Calculated properties

wolframite-type ScTaO$_{4}$ in P2/c, (001) slab, 7.7-Å-thick slab / DFT (PBE) / ionization energy: 6.49 eV